DFT results

1. K4PdH4Te in #139: HSE06 calculated smallest direct band-gap energy Eg,dir 2.61 eV
2. Te3Cl2 in C2221: r2SCAN+D4 mass density 4.31 g/cc, E_compound − E_competing phases 58 meV atom⁻¹ [measured: Te3Cl2 (P21/c): density = 4.9 g/cm³ (pycnometry)]
3. Cs2BeF4 in Pnma: r2SCAN (remark: without LO-TO splitting) highest optical phonon frequency at Γ 841 cm-1
4. CrB-type nickel monoboride: r2SCAN+rVV10 mass density 7.35 g/cc, E_compound − E_competing phases 1 meV atom⁻¹, cohesion energy 5.86 eV per atom, electronic DOS g(EF) 0.26 per eV per atom [measured: density = 7.13 g/cm³ (CrB type)]